Computed values

zinc-blende ZnS(110) with 1 ML of H2S (one per surface Zn), one third dissociated to SH + H, reaction S-H* + InMe3 → S-InMe2* + CH4 (first ligand exchange), A = 1.22 nm² per surface cell; RPBE//r2SCAN+rVV10 (remark: not checked against measurements); binding energy before reaction (negative if bound) 0.18 eV; energy change on going from the separated reactants to the separated products -1.88 eV; pre-desorption reaction energy, from separated reactants to adsorbed products -1.76 eV; desorption energy of the gas-phase product -0.12 eV
clean GaSb(110), reaction PH2C(CH3)3(g) → PHC(CH3)3* + H* (dissociative adsorption; PHC(CH3)3 goes to the Ga atom and H to the Sb atom) at two bonded surface atoms (bare Ga and bare Sb), 1.58 nm² cell; ωB97M-V//r2SCAN+rVV10 (remark: not checked against measurements); binding energy before reaction (negative if bound) -1.21 eV; reaction energy from separated reactants to product -0.33 eV